Calculated properties

Pb2SeTe (Pmm2) (+0.8% uniaxial strain along [010]) was studied in DFT (LDA) (remark: without LO-TO splitting), where its highest phonon wavenumber at q = 0 (without LO–TO splitting) equals 94 cm^-1.